r2SCAN+rVV10 predicts that Mg-substituted m-phase ZrO$_2$ (P21/c) with a Mg cation fraction of 3.12% and a compensating O-vacancy fraction of 1.56% (in-plane cell vectors of the polar phase's (001) plane scaled by +2% biaxial strain, own orientation of lowest energy, one special quasi-random Zr$_{31}$MgO$_{63}$ cell) (remark: not checked against measurements) has a pseudocubic lattice parameter, shortest axis of 5.153 Å, an intermediate edge length of the pseudocubic cell of 5.160 Å and a maximum pseudocubic lattice parameter of 5.367 Å.

r2SCAN gives monoclinic (P21/c) ZrO2 with Er on 6.25% of the cation sites and compensating vacancies on 1.56% of the O sites (stress-free, one quasi-random Zr30Er2O63 cell) (remark: not checked against measurements) a pseudocubic lattice parameter, shortest axis of 5.185 Å, an intermediate edge length of the pseudocubic cell of 5.227 Å and a maximum pseudocubic lattice parameter of 5.352 Å.

LDA gives monoclinic P21/c ZrO$_2$ co-doped with Y (6.25%) and Ta (6.25%) on the cation sublattice (in-plane cell vectors of the polar phase's (001) plane scaled by -2% biaxial strain, own orientation of lowest energy, one special quasi-random Zr$_{28}$Y$_2$Ta$_2$O$_{64}$ cell) (remark: not checked against measurements) a pseudocubic lattice parameter, shortest axis of 4.923 Å, an intermediate edge length of the pseudocubic cell of 5.112 Å and a maximum pseudocubic lattice parameter of 5.323 Å.

r2SCAN+rVV10 gives polar orthorhombic (Pca21) Hf0.5Zr0.5O2 with Ga on 6.25% of the cation sites and compensating vacancies on 1.56% of the O sites (clamped to the polar phase's (111) plane at 0% biaxial strain, in its own lowest orientation, one quasi-random Hf15Zr15Ga2O63 cell) (remark: not checked against measurements) a pseudocubic lattice parameter, shortest axis of 5.028 Å, an intermediate edge length of the pseudocubic cell of 5.054 Å and a maximum pseudocubic lattice parameter of 5.245 Å.

r2SCAN+rVV10 gives antipolar orthorhombic (Pbca) HfO2 with Al on 12.5% of the cation sites and compensating vacancies on 3.12% of the O sites, with the dopants filling adjacent cation planes in turn, normal to the polar phase's a axis (Hf$_{28}$Al$_4$O$_{62}$ cell at its equilibrium lattice parameters) (remark: not checked against measurements) a pseudocubic lattice parameter, shortest axis of 4.975 Å, an intermediate edge length of the pseudocubic cell of 4.996 Å and a maximum pseudocubic lattice parameter of 5.175 Å.

r2SCAN gives P42/nmc-phase HfO$_2$ whose cation sites are 3.12% Ca and whose O sites are 1.56% vacant, the vacancies compensating the dopant (in-plane cell vectors of the polar phase's (111) plane scaled by -3% biaxial strain, own orientation of lowest energy, one special quasi-random Hf$_{31}$CaO$_{63}$ cell) (remark: not checked against measurements; the tetragonal cell is distorted, and is tetragonal only on average) a pseudocubic lattice parameter, shortest axis of 5.122 Å, an intermediate edge length of the pseudocubic cell of 5.124 Å and a maximum pseudocubic lattice parameter of 5.268 Å.

r2SCAN gives P42/nmc-phase HfO$_2$ whose cation sites are 12.5% Gd and whose O sites are 3.12% vacant, the vacancies compensating the dopant (in-plane cell vectors of the polar phase's (111) plane scaled by -2% biaxial strain, own orientation of lowest energy, one special quasi-random Hf$_{28}$Gd$_4$O$_{62}$ cell) (remark: not checked against measurements; the tetragonal cell is distorted, and is tetragonal only on average) a pseudocubic lattice parameter, shortest axis of 5.116 Å, an intermediate edge length of the pseudocubic cell of 5.121 Å and a maximum pseudocubic lattice parameter of 5.123 Å.

r2SCAN+rVV10 gives the antipolar Pbca polymorph of HfO$_2$ co-substituted with yttrium (6.25% of metal sites) and cerium (3.12% of metal sites) and compensated by oxygen vacancies (1.56% of oxygen sites) (no applied stress, one SQS realization with cell contents Hf$_{29}$Y$_2$CeO$_{63}$) a pseudocubic lattice parameter, shortest axis of 5.025 Å, an intermediate edge length of the pseudocubic cell of 5.088 Å and a maximum pseudocubic lattice parameter of 5.238 Å.